compound, case, theory, remark, result
gas-phase exchange SiH(N(CH₃)₂)3 + Zn(C₂H₅)₂ = Si(CH₂CH₃)(N(CH₃)₂)3 + ZnH(C₂H₅), -, ωB97M-V//ωB97X-D3(BJ), not checked against measurements, 298 K reaction enthalpy -32.1 kJ/mol; Gibbs free energy of the products relative to the reactants at 100 °C and 1 bar -25.9 kJ/mol; Gibbs free energy of the products relative to the reactants at 200 °C and 1 bar -25.1 kJ/mol; Gibbs free energy of the products relative to the reactants at 300 °C and 1 bar -24.5 kJ/mol; Gibbs free energy of the products relative to the reactants at 400 °C and 1 bar -24.1 kJ/mol
the gas-phase protolysis Si(CH3)3(N(CH3)2) + HBr → SiBr(CH3)2(N(CH3)2) + CH4, -, ωB97M-V//ωB97X-D3(BJ), -, 298 K reaction enthalpy -119.6 kJ/mol; Gibbs free energy of the products relative to the reactants at 100 °C and 1 bar -115.5 kJ/mol; Gibbs free energy of the products relative to the reactants at 200 °C and 1 bar -114.1 kJ/mol; Gibbs free energy of the products relative to the reactants at 300 °C and 1 bar -112.4 kJ/mol; Gibbs free energy of the products relative to the reactants at 400 °C and 1 bar -110.6 kJ/mol
protolytic elimination of HF from RhF₆ + CH₃CH₂OH to form Rh(CH₃CH₂O)F₅ in the gas phase, -, PBE0-D3(BJ)//ωB97X-D3(BJ), "the same calculation in ωB97M-V missed its lab check on transition metals' reaction enthalpies; spin-contaminated; a ground state's spin is unsure; a species has a lower, rearranged form", 298 K reaction enthalpy -122.4 kJ/mol
abstraction Rh(EtCp)(CO)2(g) + CH₃(g) → Rh(cyclo[C(CH₂CH₂)CHCHCHCH])(CO)₂(g) + CH₄(g), -, PBE0-D3(BJ)//ωB97X-D3(BJ), the same calculation in ωB97M-V missed its lab check on transition metals' reaction enthalpies, 298 K reaction enthalpy -17.3 kJ/mol
the gas-phase oxidative addition IrCl3 + SiH2Cl2 → IrH(SiHCl2)Cl3, -, ωB97M-V//ωB97X-D3(BJ), "this method missed its lab check on transition metals' reaction enthalpies; a species has a lower, rearranged form; strong spin-orbit coupling is left out; a species is a high-lying triplet, not what would really form", 298 K reaction enthalpy -94.2 kJ/mol; Gibbs free energy of the products relative to the reactants at 100 °C and 1 bar -31.2 kJ/mol; Gibbs free energy of the products relative to the reactants at 200 °C and 1 bar -13.7 kJ/mol; Gibbs free energy of the products relative to the reactants at 300 °C and 1 bar 3.7 kJ/mol; Gibbs free energy of the products relative to the reactants at 400 °C and 1 bar 21.0 kJ/mol
the gas-phase abstraction ReCl5 + SiCl3 → ReCl4 + SiCl4, -, CCSD(T)//ωB97X-D3(BJ), the same calculation in ωB97M-V missed its lab check on transition metals' reaction enthalpies; strong spin-orbit coupling is left out, 298 K reaction enthalpy -196.2 kJ/mol
protolytic elimination of HF from InF₃ + CH₃SH to form In(CH₃S)F₂ in the gas phase, -, r2SCAN-D4//ωB97X-D3(BJ), -, 298 K reaction enthalpy -44.7 kJ/mol
Al(C₂H₅)₃ + SiCl(CH₃)₃ → Al(C₂H₅)₂Cl + Si(CH₂CH₃)(CH₃)₃ (gas-phase ligand exchange), -, PW6B95-D3(BJ)//ωB97X-D3(BJ), not checked against measurements, 298 K reaction enthalpy -67.4 kJ/mol
the gas-phase reaction HfI3 → HfI2 + I, -, PBE0-D3(BJ), not checked against measurements, ΔH_298K of reaction 358.7 kJ/mol
gas-phase ligand exchange Rh(acac)(cod) + AlH(CH3)2 → RhH(cod) + Al(acac)(CH3)2, "acac: acetylacetonate, cod: 1,5-cyclooctadiene", PW6B95-D3(BJ)//ωB97X-D3(BJ), not checked against measurements, 298 K reaction enthalpy -82.7 kJ/mol
gas-phase protolysis Pt(CH3)Cp(OH)2 + H2O → PtCp(OH)3 + CH4, -, CCSD(T)//ωB97X-D3(BJ), the same calculation in ωB97M-V missed its lab check on transition metals' reaction enthalpies, 298 K reaction enthalpy 32.4 kJ/mol
the gas-phase oxidative addition RuCl2(CO)2 + CH3CH2I → Ru(C2H5)Cl2I(CO)2, -, PBE0-D3(BJ)//ωB97X-D3(BJ), "the same calculation in ωB97M-V missed its lab check on transition metals' reaction enthalpies; a species has a lower, rearranged form", 298 K reaction enthalpy -3.4 kJ/mol
formation of ZrF₃ and SiCl₃F from ZrF₄ and SiCl₃ via gas-phase abstraction, -, ωB97M-V//ωB97X-D3(BJ), this method missed its lab check on transition metals' reaction enthalpies, 298 K reaction enthalpy 0.2 kJ/mol; Gibbs free energy of the products relative to the reactants at 100 °C and 1 bar -0.5 kJ/mol; Gibbs free energy of the products relative to the reactants at 200 °C and 1 bar -0.3 kJ/mol; Gibbs free energy of the products relative to the reactants at 300 °C and 1 bar 0.0 kJ/mol; Gibbs free energy of the products relative to the reactants at 400 °C and 1 bar 0.5 kJ/mol
Ni(CH₂CHCH₂)₂ + SiCl(CH₃)₃ → Ni(CH₂CHCH₂)Cl + Si(CH₂CHCH₂)(CH₃)₃ (gas-phase ligand exchange), -, PW6B95-D3(BJ)//ωB97X-D3(BJ), not checked against measurements, 298 K reaction enthalpy 86.5 kJ/mol
gas-phase reaction MoOCl4 + Si(CH3)(OSiH3)3 → Mo(OSi(OSiH3)3)(CH3)Cl4, second reactant: a molecular model of a methyl; surface modeled: a low-k organosilicate, ωB97M-V//ωB97X-D3(BJ), "not checked against measurements; the new group bends back onto the metal, which a surface may not allow", 298 K reaction enthalpy 10.3 kJ/mol; Gibbs free energy of the products relative to the reactants at 100 °C and 1 bar 84.3 kJ/mol; Gibbs free energy of the products relative to the reactants at 200 °C and 1 bar 104.9 kJ/mol; Gibbs free energy of the products relative to the reactants at 300 °C and 1 bar 125.3 kJ/mol; Gibbs free energy of the products relative to the reactants at 400 °C and 1 bar 145.7 kJ/mol
WH₂Cl₄ + AlH₃ → WH₃Cl₃ + AlH₂Cl (gas-phase ligand exchange), -, ωB97M-V//ωB97X-D3(BJ), not checked against measurements, 298 K reaction enthalpy -131.3 kJ/mol; Gibbs free energy of the products relative to the reactants at 100 °C and 1 bar -135.6 kJ/mol; Gibbs free energy of the products relative to the reactants at 200 °C and 1 bar -136.8 kJ/mol; Gibbs free energy of the products relative to the reactants at 300 °C and 1 bar -137.9 kJ/mol; Gibbs free energy of the products relative to the reactants at 400 °C and 1 bar -139.1 kJ/mol